First-principles data

OH/H-terminated GaAs(110) (one OH on each top-layer Ga, one H on each top-layer As), Cl atom (in Cl3Ti; bonded to Ti; accepting an H bond from O; one of 3 alike) of the adsorbed product of the step O-H* + TiCl4 → O-TiCl3* + HCl, at a coverage of 0.74/nm² / r2SCAN ΔSCF on r2SCAN+rVV10 geometries (remark: its lab check passed, but had no case like this; the surface is metastable, as it has a lower form; the product may have lower forms) / core-level Cl 2p3/2 binding energy (from the vacuum level of the adsorbate-free surface, calibrated to one measured line) 204.22 eV
O(2×2)/Ru(0001) surface with hcp-site O at 1/4 ML coverage, Cl atom (bonded to S; one of 2 alike) of intact adsorbed SOCl2, at a coverage of 0.99/nm² / PBEsol ΔSCF on r2SCAN+rVV10 geometries (remark: at best metastable, as a reacted form is lower) / core-level Cl 2p3/2 binding energy (from the Fermi level, calibrated to one measured line) 198.29 eV
NH-terminated TiN(111) (1 ML of NH on the sites of the next N layer), Cl atom (in Cl3Si; bonded to Si; accepting 2 H bonds from N; one of 3 alike) of the adsorbed product of the step N-H* + SiCl4 → N-SiCl3* + HCl, at a coverage of 1.08/nm² / RPBE ΔSCF on r2SCAN+rVV10 geometries (remark: its lab check passed, but had no case like this; an idealized termination; the product may have lower forms) / core-level Cl 2p3/2 binding energy (from the Fermi level, calibrated to one measured line) 200.41 eV
AlN(10-10), with one F on each top Al and one H on each top N, Cl atom (in BCl2; bonded to B; one of 2 alike) of reacted BCl3 (split into BCl2F (with F from the slab, with no bond to the surface) and Cl (on Al)), at a coverage of 1.08/nm² / PBEsol ΔSCF on r2SCAN+rVV10 geometries (remark: its lab check passed, but had no case like this; other products may be lower) / core-level Cl 2p3/2 binding energy (from the vacuum level of the adsorbate-free surface, calibrated to one measured line) 206.34 eV
structurally distorted (100)-oriented cubic TaN with a bare surface, Cl atom (bonded to Si, and to Ta of the surface; one of 3 alike) of intact adsorbed SiHCl3, at a coverage of 0.65/nm² / r2SCAN ΔSCF on r2SCAN+rVV10 geometries (remark: its lab check passed, but had no case like this; the thin slab distorts; the surface is metastable, as it has a lower form; partly dissociated, with a bond stretched by over 18%; the slab is probably too thin, so it may be 0.4 eV off; at best metastable, as a reacted form is lower) / core-level Cl 2p3/2 binding energy (from the Fermi level, calibrated to one measured line) 199.35 eV
adsorbate-free W (110) facet, Cl atom (in ClSi; bonded to Si) of reacted SiCl2 (split into ClSi (on W) and Cl (on W)), at a coverage of 0.88/nm² / r2SCAN ΔSCF on r2SCAN+rVV10 geometries (remark: its lab check passed, but had no case like this; other products may be lower) / core-level Cl 2p3/2 binding energy (from the Fermi level, calibrated to one measured line) 198.95 eV
amorphous HfO2 with 6.7 OH per nm², Cl atom (bonded to Si, and to Hf of the surface; one of 2 alike) of intact adsorbed SiMe2Cl2, coverage 0.84 per nm² / PBEsol ΔSCF on r2SCAN+rVV10 geometries (remark: its lab check passed, but had no case like this; one small patch, and a learned potential made the glass; at best metastable, as a reacted form is lower; a bond of the surface opens) / core-level Cl 2p3/2 binding energy (from the vacuum level of the adsorbate-free surface, calibrated to one measured line) 202.93 eV
bare Cu(110), Cl atom (in Cl4Mo; bonded to Mo, and to Cu of the surface; one of 2 alike) of the adsorbed product of the step MoCl5 → MoCl4* + Cl*, coverage 0.93 per nm² / r2SCAN ΔSCF on r2SCAN+rVV10 geometries (remark: its lab check passed, but had no case like this; the product may have lower forms) / core-level Cl 2p3/2 binding energy (from the Fermi level, calibrated to one measured line) 198.51 eV
hydroxylated SnO$_2$(110) surface of rutile carrying 4.7 terminal plus 4.7 bridging OH per nm², Cl atom (in Cl3Ti; bonded to Ti; accepting 2 H bonds from O) of the adsorbed product of the step O-H* + TiCl4 → O-TiCl3* + HCl, at a coverage of 0.78/nm² / PBEsol ΔSCF on r2SCAN+rVV10 geometries (remark: its lab check passed, but had no case like this; the product may have lower forms) / core-level Cl 2p3/2 binding energy (from the vacuum level of the adsorbate-free surface, calibrated to one measured line) 203.70 eV
hydroxylated m-ZrO$_2$($\bar{1}$11) at a bridging OH coverage of 4.5 nm⁻², Cl atom (in CH3AlCl; bonded to Al, and to Zr of the surface) of the adsorbed product of the step O-H* + AlMe2Cl → O-AlMeCl* + CH4, at a coverage of 0.75/nm² / PBEsol ΔSCF on r2SCAN+rVV10 geometries (remark: its lab check passed, but had no case like this; the product may have lower forms) / core-level Cl 2p3/2 binding energy (from the vacuum level of the adsorbate-free surface, calibrated to one measured line) 204.01 eV
adsorbate-free Rh (111) facet, Cl atom (bonded to W, and to Rh of the surface; one of 2 alike) of intact adsorbed WCl6, at a coverage of 1.01/nm² / r2SCAN ΔSCF on r2SCAN+rVV10 geometries (remark: its lab check passed, but had no case like this; at best metastable, as a reacted form is lower) / core-level Cl 2p3/2 binding energy (from the Fermi level, calibrated to one measured line) 198.49 eV
hydroxylated wurtzite ZnO(0001), with 5.6 bridging OH per nm², Cl atom (bonded to Zn of the surface) of the adsorbed product of the step O-SnCl3* + H2O → O-SnCl2(OH)* + HCl (earlier: SnCl4 binds at O-H and loses Cl as HCl), coverage 0.92 per nm² / HSE06 ΔSCF on r2SCAN+rVV10 geometries (remark: its lab check passed, but had no case like this; the slab has an unscreened polarization field; the slab's own field lowers the top's lines by roughly 0.2 eV against the substrate's; the product may have lower forms) / core-level Cl 2p3/2 binding energy (from the vacuum level of the adsorbate-free surface, calibrated to one measured line) 201.42 eV
bare bixbyite In2O3(111), Cl atom (in Cl3Ti; bonded to Ti; one of 2 alike) of reacted TiCl4 (split into Cl3Ti (on In and O) and Cl (on In)), coverage 0.56 per nm² / HSE06 ΔSCF on r2SCAN+rVV10 geometries (remark: its lab check passed, but had no case like this; other products may be lower) / core-level Cl 2p3/2 binding energy (from the vacuum level of the adsorbate-free surface, calibrated to one measured line) 203.53 eV
bare α-Al2O3(0001), Cl atom (bonded to Nb; Cl-Nb 2.37 Å) of intact adsorbed NbCl5, coverage 0.73 per nm² / r2SCAN ΔSCF on r2SCAN+rVV10 geometries (remark: its lab check passed, but had no case like this; at best metastable, as a reacted form is lower; less sure, as electrons probably drifted into a level that the hole pulls down) / core-level Cl 2p3/2 binding energy (from the vacuum level of the adsorbate-free surface, calibrated to one measured line) 203.35 eV
Si(100)-(2×1) with the dangling bond of every dimer atom saturated by one H, Cl atom (bonded to Mo, and to Si of the surface) of intact adsorbed MoOCl4, at a coverage of 0.85/nm² / HSE06 ΔSCF on r2SCAN+rVV10 geometries (remark: its lab check passed, but had no case like this; partly dissociated, with a bond stretched by over 18%; at best metastable, as a reacted form is lower; a bond of the surface opens) / core-level Cl 2p3/2 binding energy (from the vacuum level of the adsorbate-free surface, calibrated to one measured line) 204.25 eV
adsorbate-free Ir (111) facet, Cl atom (bonded to 3 Ir of the surface; one of 2 alike) of the adsorbed product of the step WCl4* → WCl3* + Cl* (earlier: WCl5 dissociates at its bond to Cl), at a coverage of 0.98/nm² / RPBE ΔSCF on r2SCAN+rVV10 geometries (remark: its lab check passed, but had no case like this; the product may have lower forms) / core-level Cl 2p3/2 binding energy (from the Fermi level, calibrated to one measured line) 198.68 eV
pristine β-Ga$_2$O$_3$(010), Cl atom (bonded to Hf; Cl-Hf 2.31 Å) of intact adsorbed HfCl4, at a coverage of 0.73/nm² / r2SCAN ΔSCF on r2SCAN+rVV10 geometries (remark: its lab check passed, but had no case like this; the surface is metastable, as it has a lower form; at best metastable, as a reacted form is lower; a bond of the surface opens) / core-level Cl 2p3/2 binding energy (from the vacuum level of the adsorbate-free surface, calibrated to one measured line) 204.56 eV
amorphous Si2N2O with 1.7 NH2, 3.4 OH and 3.4 NH per nm², Cl atom (bonded to Al; accepting an H bond from N; one of 3 alike) of intact adsorbed AlCl3, coverage 0.85 per nm² / PBEsol ΔSCF on r2SCAN+rVV10 geometries (remark: its lab check passed, but had no case like this; one small patch, and a learned potential made the glass; the surface is metastable, as it has a lower form; a bond of the surface opens) / core-level Cl 2p3/2 binding energy (from the vacuum level of the adsorbate-free surface, calibrated to one measured line) 203.29 eV
hydroxylated anatase TiO$_2$(001) surface (4.7 terminal OH/nm²), Cl atom (bonded to Si, and to Ti of the surface; one of 2 alike) of intact adsorbed SiHCl3, at a coverage of 0.78/nm² / HSE06 ΔSCF on r2SCAN+rVV10 geometries (remark: its lab check passed, but had no case like this; the real surface's full reconstruction is left out) / core-level Cl 2p3/2 binding energy (from the vacuum level of the adsorbate-free surface, calibrated to one measured line) 204.67 eV
Si$_{0.5}$Ge$_{0.5}$(100)-(2×1) with the dangling bond of every dimer atom saturated by one Cl, Cl atom (bonded to Si of the surface; Cl-surface Si 2.11 Å) of reacted Cl2 (split into 2 × Cl (on Si)), at a coverage of 0.82/nm² / r2SCAN ΔSCF on r2SCAN+rVV10 geometries (remark: one random arrangement of the alloy; other products may be lower) / core-level Cl 2p3/2 binding energy (from the vacuum level of the adsorbate-free surface, calibrated to one measured line) 204.71 eV
adsorbate-free Co (0001) facet, Cl atom (in Cl3OW; bonded to W) of reacted WOCl4 (split into Cl3OW (on Co) and Cl (on Co)), at a coverage of 1.19/nm² / RPBE ΔSCF on r2SCAN+rVV10 geometries (remark: its lab check passed, but had no case like this; other products may be lower) / core-level Cl 2p3/2 binding energy (from the Fermi level, calibrated to one measured line) 198.34 eV
a-SiO$_2$ functionalized with OH at 4.1 groups/nm², Cl atom (bonded to Mo; accepting 2 H bonds from O; one of 5 alike) of intact adsorbed MoCl5, at a coverage of 0.69/nm² / r2SCAN ΔSCF on r2SCAN+rVV10 geometries (remark: its lab check passed, but had no case like this; one small patch, and a learned potential made the glass; the surface is metastable, as it has a lower form) / core-level Cl 2p3/2 binding energy (from the vacuum level of the adsorbate-free surface, calibrated to one measured line) 204.90 eV
bixbyite (Ia-3) Y$_2$O$_3$ with a hydroxylated (111) face carrying bridging OH at an areal density of 3.1 nm⁻², Cl atom (in Cl3Ti; bonded to Ti) of the adsorbed product of the step O-H* + TiCl4 → O-TiCl3* + HCl, at a coverage of 0.52/nm² / r2SCAN ΔSCF on r2SCAN+rVV10 geometries (remark: its lab check passed, but had no case like this; the product may have lower forms) / core-level Cl 2p3/2 binding energy (from the vacuum level of the adsorbate-free surface, calibrated to one measured line) 201.95 eV
O-covered Mo(110) (0.50 ML, threefold sites, 2×1), Cl atom (bonded to Mo, and to 2 Mo of the surface) of intact adsorbed MoOCl4, at a coverage of 0.89/nm² / RPBE ΔSCF on r2SCAN+rVV10 geometries (remark: its lab check passed, but had no case like this; partly dissociated, with a bond stretched by over 18%; at best metastable, as a reacted form is lower) / core-level Cl 2p3/2 binding energy (from the Fermi level, calibrated to one measured line) 198.81 eV